Simulation summary

nitrogen vacancy near the SiO2/GaN(1-100) interface (0.5 Å into the GaN from interface 1) was studied in HISS (remark: one site in one model; one charge is only metastable; the same calculation in HSE06 missed its lab check), where its E(-1/-2) − E_V, with E_V of GaN equals 4.65 eV and its E(-2/-3) − E_V, with E_V of GaN equals 5.30 eV.